Calculated properties

clean silicon (100) surface with p(2×2) dimer buckling, gain peak (mostly the umbrella of CH3 bonded to Si) in the infrared difference spectrum (after less before, reacting groups only, field normal to the surface, 20 cm-1 line width) of the step SiMe3Cl → SiMe3* + Cl*, simulation cell of 1.2 nm² by r2SCAN+rVV10 (remark: not checked against measurements; this method's intensities are noisy on Si and Ge, and weak ones by twofold or more; the product may have lower forms) → IR intensity gained per cell (single-line equivalent at equal height) 5.9 km/mol
α-cristobalite SiO2(101) with 4.9 NH2 per nm², gain peak (mostly the antisymmetric N-H stretch of NH2 bonded to Hf and Si) in the infrared difference spectrum (after less before, reacting groups only, field normal to the surface, 20 cm-1 line width) of the step N-H* + HfCl4 → N-HfCl3* + HCl, 1.6 nm² cell by r2SCAN+rVV10 (remark: not checked against measurements; one of several forms of this termination; the product may have lower forms) → IR intensity gained per cell (single-line equivalent at equal height) 22 km/mol